1. β-Si3N4, phosphorus–hafnium complex (P_Si–Hf_Si), charge 0, spin 1/2, about C1 symmetry, nucleus: N with 1 P at 1.57 Å, 1 Si at 1.72 Å and 1 Hf at 2.04 Å, 2.04 Å from the atom with the most spin: DFT-HSE06 (remark: this charge is never the stable one) principal component of A(¹⁴N) with the smallest absolute value 20.4 MHz, nitrogen-14 hyperfine interaction tensor eigenvalue with the middle absolute value 20.7 MHz, principal ¹⁴N hyperfine coupling constant of largest magnitude 23.0 MHz, part of the ¹⁴N hyperfine constant a_iso due to core-electron spin polarization 0.48 MHz